Computed values

hexagonal BaNi2Ge (#194)
functional: HISS
density of states within about 0.4 eV of the Fermi level: 0.486 states/eV per atom

rhombohedral Ta3W3Mo (#160)
functional: GGA-PBEsol
remark: without LO-TO splitting
highest zone-center phonon: 224 cm-1

cubic LaHg2Zn (#225), Cd atom occupying a Zn lattice site, 1 in 8
functional: GGA-PBEsol
remark: doubtful
substitution energy: -0.41 eV

rhombohedral MgZnSeTe (#160), Bi atom occupying a Se lattice site, 1 in 16
functional: PBEsol+D3(BJ)
net spin moment of the cell: 1 μB
largest spin moment on one atom: 0.428 μB

monoclinic Ag2Ga2S3Te (#5), P atom occupying a S lattice site (site 1 of 2), 1 in 12
functional: r²SCAN
remark: doubtful
net spin moment of the cell: 0.333 μB
largest spin moment on one atom: 0.089 μB

monoclinic Cs3K2AgSb2 (#12)
functional: r²SCAN
volume: 41.9 Å³/atom

orthorhombic V15W (#65), neutral vanadium vacancy (site 4 of 7), 32-atom cell
functional: r²SCAN
density of states within about 0.4 eV of the Fermi level: 1.447 states/eV per atom

monoclinic Cd2OS(010) surface (#8), 9.7 Å film
functional: HISS
calculated band gap: 2.51 eV